1. orthorhombic Rh4ZnGa3 (Pmmm): r2SCAN DOS at the Fermi level 0.18 per eV per atom
2. trigonal Ir2In3 (P-3m1): r2SCAN DOS at the Fermi level 0.61 per eV per atom
3. hexagonal ordered Hf0.5Ti0.5P (P63mc): r2SCAN DOS at the Fermi level 0.34 per eV per atom
4. hexagonal Y3Rh2IrIn3 (P-62m): r2SCAN DOS at the Fermi level 0.59 per eV per atom